One HCl molecule in SiO2 (amorphous) (guest at the saddle point in one glass model's migration bottleneck, inside a ring with 8 Si and 8 O members, centred 2.03 Å from the nearest atom before gas insertion, tightest contact H to O 1.91 Å) was studied in r2SCAN+rVV10 (remark: a learned potential made the glass), where its net AIM charge on the molecule equals 0.00 e, its bond distance within the molecule equals 1.287 angstrom, its maximum atomic displacement of the glass equals 0.73 angstrom and its glass-network distortion energy ΔE_dist equals 0.85 eV.